Crystal  Symmetry  Case  Method  Volume per atom [Å3/atom]
PtPdGeSi  #6  -  GGA-PBE  16
WMo2  P-3m1  -1% biaxial strain in the (0001) plane  EAM (force field)  16